| Compound | Symmetry | System | Theory | Remark | Result |
|---|---|---|---|---|---|
| GeZrO4 | R-3m | - | SevenNet-0+D3(BJ) (machine-learned potential) | - | lowest optical phonon at the zone centre (negative if imaginary) -121.5 cm⁻¹ |
| MgZn2Se3 | P3m1 | - | PBE | - | hole mass (harmonic mean over directions) 0.300 m_e; shear modulus (Hill average) 20.27 GPa; Young's modulus (Hill average) 53.90 GPa; elastic constant C11 83.89 GPa; elastic constant C12 38.90 GPa |
| Na4Mg2SeS3 | Fmm2 | +3% [010] uniaxial strain | PBEsol | - | lowest optical phonon at the zone centre (negative if imaginary) 101.5 cm⁻¹; mean electronic relative permittivity 3.622; long-wavelength refractive index (mean over directions) 1.903 |
| WZrSe4 | P-6m2 | - | optB88-vdW | without LO-TO splitting | highest zone-center phonon frequency 280 cm⁻¹ |